Calculated properties

Q: What does ωB97M-V//r²SCAN+rVV10 give for the reaction N-H* + Hf(NEtMe)4 → N-Hf(NEtMe)3* + HNEtMe (Hf(NEtMe)4 = tetrakis(ethylmethylamido)hafnium) at a full inhibitor layer of acetylacetone (enol) (bound by Hacac + NH2* → C5H7O2* + NH3; 3.4 per nm²), less one molecule per cell, on NH2/NH-terminated amorphous Si3N4 (4.3 NH2/nm², 4.3 NH/nm²) (surface cell area 1.16 nm²) (remark: not checked against measurements; crowded by its periodic images; from a constrained structure, not a true saddle; its edge-sharing tetrahedra may be unusually reactive; one patch of a glass that a learned potential made; the slab has a lower form)?
A: The activation barrier (from the adsorbed state) is 2.43 eV.

Task: estimate the HSE06 result for oxygen vacancy near the a-SiO2/a-InGaZnO4 interface (model 2) (a-InGaZnO4 side, 3.4 Å from interface 2, local coordination 1 Ga + 1 In + 1 Zn) (remark: one site in one model).
Answer: net spin moment (charge state +2) 0.00 μB and shortest distance across the vacancy, Ga-Zn (charge state +2) 3.63 Å